Computed values

LDA predicts that Li1 Nb1 O3 (C2/m, #12) (+1.6% uniaxial strain along [010], other dimensions held) has a strain energy of 1.923 meV atom⁻¹ and a uniaxial stress (tension positive) of 3.404 GPa. PET-OMAD-S (machine-learned potential) predicts that Ge3 Si2 Sn1 (I-4m2, #119) (+3% biaxial strain in the (001) plane) has a strain energy of 12.00 meV atom⁻¹ and a mean biaxial stress (tension positive) of 2.709 GPa. SevenNet-l3i5 (machine-learned potential) predicts that Mn2FeCo (Pmmm) (+0.5% biaxial strain in the (001) plane) (remark: doubtful: it relaxed to a cell whose proportions differ from the given one's by over 8%) has a strain energy of 0.994 meV atom⁻¹ and a mean biaxial stress (tension positive) of 2.936 GPa. PET-MAD-S 1.6 (machine-learned potential) predicts that Ru2NiAl3 (Pmmm) (+0.75% uniaxial strain along [100]) has a strain energy of 0.509 meV atom⁻¹ and a uniaxial stress (tension positive) of 1.699 GPa.